{"compound": "krypton–lead neutral-atom pair in isolation", "system": "lowest electronic state found, positive when Pb carries the partial positive charge", "method": "scalar-relativistic r2SCAN", "dipole moment (0.35 Å apart) [D]": -2.78, "dipole moment (0.4 Å apart) [D]": -3.09, "dipole moment (0.45 Å apart) [D]": 1.64, "dipole moment (0.5 Å apart) [D]": 1.49, "dipole moment (0.6 Å apart) [D]": -1.46, "dipole moment (0.7 Å apart) [D]": -4.76}
{"compound": "gaseous NbF5, the monomer of Nb4F20", "system": "from the crystal with space group C2/m, 1 formula unit per primitive cell", "method": "rev-vdW-DF2", "dipole moment [D]": 0.00, "lowest harmonic wavenumber [cm-1]": 96}
{"compound": "an isolated pair of neutral Ti and Tl atoms", "system": "lowest electronic state found, positive if the Tl end is positive", "method": "scalar-relativistic r2SCAN", "dipole moment (1.3 Å apart) [D]": -0.93, "dipole moment (1.4 Å apart) [D]": -1.46, "dipole moment (1.5 Å apart) [D]": -1.60, "dipole moment (1.6 Å apart) [D]": -1.48, "dipole moment (1.8 Å apart) [D]": -1.82, "dipole moment (2 Å apart) [D]": -1.71}
{"compound": "gaseous SiCl3OCH3", "method": "ωB97X-D3(BJ)", "dipole moment [D]": 2.01}
{"compound": "calcium–lanthanum neutral-atom pair in isolation", "system": "lowest electronic state found, positive when La carries the partial positive charge", "method": "scalar-relativistic r2SCAN", "dipole moment (0.25 Å apart) [D]": -0.60, "dipole moment (0.3 Å apart) [D]": 0.85, "dipole moment (0.35 Å apart) [D]": -0.49, "dipole moment (0.4 Å apart) [D]": -1.54, "dipole moment (0.45 Å apart) [D]": -1.42, "dipole moment (0.5 Å apart) [D]": 0.43}
{"compound": "gaseous AsCl2(NCO)", "system": "name: dichloro(isocyanato)arsine", "method": "ωB97M-V without VV10//ωB97X-D3(BJ)", "dipole moment [D]": 2.04}
{"compound": "gaseous SiCl2(OSiH3)(CH2CH2CH3)", "method": "ωB97X-D3(BJ)", "dipole moment [D]": 1.61}
{"compound": "gaseous BEt2Cl", "system": "name: chlorodiethylborane", "method": "ωB97M-V without VV10//ωB97X-D3(BJ)", "dipole moment [D]": 1.58}
{"compound": "gaseous MoO(OSi(OSiH3)3)(OH)Br2", "method": "ωB97X-D3(BJ)", "dipole moment [D]": 2.65}
{"compound": "gaseous RuH(acac)2(NH2)(CO)", "system": "acac: acetylacetonate", "method": "ωB97X-D3(BJ)", "remark": "a species has a lower, rearranged form", "dipole moment [D]": 0.77}
{"compound": "gaseous ZrCl4(OH2)", "system": "name: aquatetrachlorozirconium", "method": "ωB97M-V without VV10//ωB97X-D3(BJ)", "dipole moment [D]": 4.57}
{"compound": "silicon–cadmium neutral-atom pair in isolation", "system": "lowest electronic state found, positive when Cd carries the partial positive charge", "method": "scalar-relativistic r2SCAN", "dipole moment (1.8 Å apart) [D]": 1.69, "dipole moment (2 Å apart) [D]": 2.11, "dipole moment (2.2 Å apart) [D]": 2.38, "dipole moment (2.4 Å apart) [D]": 2.52}
{"compound": "gaseous N2H", "system": "name: diazenyl radical", "method": "ωB97M-V without VV10//ωB97X-D3(BJ)", "dipole moment [D]": 1.92}
{"compound": "gaseous TiCl3(OH)", "system": "name: trichloro(hydroxo)titanium", "method": "ωB97M-V without VV10//ωB97X-D3(BJ)", "dipole moment [D]": 2.50}
{"compound": "gaseous ScH(MeCp)2", "method": "ωB97X-D3(BJ)", "dipole moment [D]": 2.06}
{"compound": "gaseous Pt(MeCp)", "system": "name: (methylcyclopentadienyl)platinum", "method": "ωB97M-V without VV10//ωB97X-D3(BJ)", "dipole moment [D]": 0.72}
{"compound": "gaseous Mo(N(SiH3)2)Cl4", "method": "ωB97X-D3(BJ)", "dipole moment [D]": 4.82}
{"compound": "iron–barium neutral-atom pair in isolation", "system": "lowest electronic state found, positive when Ba carries the partial positive charge", "method": "scalar-relativistic r2SCAN", "dipole moment (0.7 Å apart) [D]": -1.48, "dipole moment (0.8 Å apart) [D]": 1.07, "dipole moment (0.9 Å apart) [D]": 2.37, "dipole moment (1 Å apart) [D]": 1.54, "dipole moment (1.1 Å apart) [D]": 0.36, "dipole moment (1.2 Å apart) [D]": 0.19}
{"compound": "gaseous WOF4(py)", "system": "py: pyridine", "method": "PBE0-D3(BJ)", "dipole moment [D]": 6.88, "HOMO energy [eV]": -8.63, "calculated HOMO-LUMO gap [eV]": 5.75, "zero-point energy [kJ/mol]": 274.0, "standard entropy at 298 K [J/(mol K)]": 456, "harmonic wavenumber of the strongest infrared band [cm-1]": 663}
{"compound": "gaseous GeCl2(CO)", "system": "name: carbonyldichlorogermanium", "method": "ωB97M-V without VV10//ωB97X-D3(BJ)", "dipole moment [D]": 2.72}
{"compound": "gaseous AuCl(NCMe)", "system": "NCMe: acetonitrile", "method": "PBE0-D3(BJ)", "dipole moment [D]": 10.63, "HOMO energy [eV]": -7.00, "calculated HOMO-LUMO gap [eV]": 6.07, "zero-point energy [kJ/mol]": 127.1, "standard entropy at 298 K [J/(mol K)]": 343, "harmonic wavenumber of the strongest infrared band [cm-1]": 1456}
{"compound": "gaseous SnCl2I2", "system": "name: dichlorodiiodotin", "method": "ωB97M-V without VV10//ωB97X-D3(BJ)", "dipole moment [D]": 1.43}
{"compound": "gaseous YMe3", "system": "name: trimethylyttrium", "method": "ωB97M-V without VV10//ωB97X-D3(BJ)", "dipole moment [D]": 3.32}
{"compound": "gaseous Ta(NEt)I3", "method": "PBE0-D3(BJ)", "dipole moment [D]": 2.00, "HOMO energy [eV]": -7.43, "calculated HOMO-LUMO gap [eV]": 4.87, "zero-point energy [kJ/mol]": 191.6, "standard entropy at 298 K [J/(mol K)]": 482, "harmonic wavenumber of the strongest infrared band [cm-1]": 1378}
{"compound": "gaseous Al(C2H5)2F", "method": "ωB97X-D3(BJ)", "dipole moment [D]": 1.93}
{"compound": "an isolated pair of neutral F and As atoms", "system": "lowest electronic state found, positive if the As end is positive", "method": "scalar-relativistic r2SCAN", "dipole moment (0.45 Å apart) [D]": 0.98, "dipole moment (0.5 Å apart) [D]": -0.36, "dipole moment (0.6 Å apart) [D]": -4.06, "dipole moment (0.7 Å apart) [D]": -3.72, "dipole moment (0.8 Å apart) [D]": -3.44, "dipole moment (0.9 Å apart) [D]": -3.07}
{"compound": "rhodium–iodine neutral-atom pair in isolation", "system": "lowest electronic state found, positive when I carries the partial positive charge", "method": "scalar-relativistic r2SCAN", "dipole moment (0.35 Å apart) [D]": -3.31, "dipole moment (0.4 Å apart) [D]": -3.29, "dipole moment (0.45 Å apart) [D]": -3.73, "dipole moment (0.5 Å apart) [D]": -4.10, "dipole moment (0.6 Å apart) [D]": 2.69, "dipole moment (0.7 Å apart) [D]": 1.56}
{"compound": "lithium–lead neutral-atom pair in isolation", "system": "lowest electronic state found, positive when Pb carries the partial positive charge", "method": "scalar-relativistic r2SCAN", "dipole moment (0.9 Å apart) [D]": -2.22, "dipole moment (1 Å apart) [D]": -1.95, "dipole moment (1.1 Å apart) [D]": -1.78, "dipole moment (1.2 Å apart) [D]": -1.68, "dipole moment (1.3 Å apart) [D]": -1.65, "dipole moment (1.4 Å apart) [D]": -1.68}
{"compound": "gaseous CuCp(C2H4)", "system": "name: (cyclopentadienyl)(ethylene)copper", "method": "ωB97M-V without VV10//ωB97X-D3(BJ)", "dipole moment [D]": 2.57}
{"compound": "gaseous [Sn(NMe2)2]2", "method": "PBE0-D3(BJ)", "dipole moment [D]": 0.25, "HOMO energy [eV]": -5.27, "calculated HOMO-LUMO gap [eV]": 4.36, "zero-point energy [kJ/mol]": 860.7, "standard entropy at 298 K [J/(mol K)]": 635, "harmonic wavenumber of the strongest infrared band [cm-1]": 2933}
{"compound": "gaseous SiClF3", "method": "PBE0-D3(BJ)", "dipole moment [D]": 0.66, "HOMO energy [eV]": -10.47, "calculated HOMO-LUMO gap [eV]": 9.95, "zero-point energy [kJ/mol]": 29.5, "standard entropy at 298 K [J/(mol K)]": 308}
{"compound": "niobium–molybdenum neutral-atom pair in isolation", "system": "lowest electronic state found, positive when Mo carries the partial positive charge", "method": "scalar-relativistic r2SCAN", "dipole moment (0.3 Å apart) [D]": 0.40, "dipole moment (0.35 Å apart) [D]": 0.55, "dipole moment (0.4 Å apart) [D]": -1.27, "dipole moment (0.45 Å apart) [D]": -0.19, "dipole moment (0.5 Å apart) [D]": -0.09, "dipole moment (0.6 Å apart) [D]": -0.79}